Computed values

Formula; System; Functional; Remark; Mean nearest-neighbor distance of S [Å]; Displacement of S from the lattice site [Å]; Mean nearest-neighbor distance of the replaced atom in the undoped host [Å]
F-43m GaP containing 7.7×10²⁰ cm⁻³ of S_P defects (3.12% of P sites); periodic array of neutral dopants, at the undoped r2SCAN lattice, site symmetry -43m; r2SCAN; not checked against measurements; 2.449; 0.00; 2.361